DFT results

PBEsol run on Cd6 S5 Se1 (Cm) finished: longitudinal sound velocity vl (polycrystalline) = 4.063 km s⁻¹, speed of sound (shear waves, polycrystal) = 1.856 km s⁻¹, Debye temperature from elastic wave velocities = 212.3 K
PBE+D3 run on Ga1 Sb1 (remark: doubtful) finished: longitudinal sound velocity vl (polycrystalline) = 3.918 km s⁻¹, speed of sound (shear waves, polycrystal) = 2.110 km s⁻¹, Debye temperature from elastic wave velocities = 226.1 K [experiment: longitudinal speed of sound 4.26 km/s (298 K), transverse speed of sound 2.52 km/s, Debye temperature 265 K (bulk value)]
PBE run on Ga1 P1 finished: longitudinal sound velocity vl (polycrystalline) = 6.068 km s⁻¹, speed of sound (shear waves, polycrystal) = 3.538 km s⁻¹, Debye temperature from elastic wave velocities = 421.5 K [experiment: longitudinal speed of sound 6.32 km/s (298 K), transverse speed of sound 3.75 km/s, Debye temperature 446 K (sphalerite)]
SevenNet-0 (machine-learned potential) run on spinel MgIn2O4 finished: longitudinal sound velocity vl (polycrystalline) = 5.839 km s⁻¹, speed of sound (shear waves, polycrystal) = 2.955 km s⁻¹, Debye temperature from elastic wave velocities = 416.3 K